| Formula | Symmetry | Theory | Result |
|---|---|---|---|
| Mg6NPSb2 | Fm-3m | HSE06 | density 3.746 g/cm³; mean distance to the nearest neighbour 2.375 Å; lattice constant a 9.166 Å; mean distance from the Sb site to its 12 nearest neighbours 3.246 Å |
| CaSiN₂ | I-42d, tetragonal | r2SCAN | lowest optical phonon at the zone centre (negative if imaginary) 155.9 cm⁻¹ |